Computed values

formula & case & theory & remark & net growth per cycle of platinum at a deposition temperature of 400 °C [atoms/nm²] & net growth per cycle of silicon at a deposition temperature of 400 °C [atoms/nm²] \\
\hline
thermal ALD of PtSi on Si-terminated PtSi(011) (axes b < a < c) from Pt(CH3)3Cp, then SiH2Cl2 & doses: 10 Pa for 2 s then 100 Pa for 10 s, with 5 s purges & a mean-field microkinetic model on r2SCAN+rVV10//rev-vdW-DF2 (worse than guessing on published processes) & this model missed its lab check; the model has no sink for the precursor's carbon, so any that stays limits growth; some by-products' volatility is assumed; no growth of PtSi, with solid C favoured; that may be false, as this functional puts deposition too far uphill; not yet steady & 0.0072 & 0.00 \\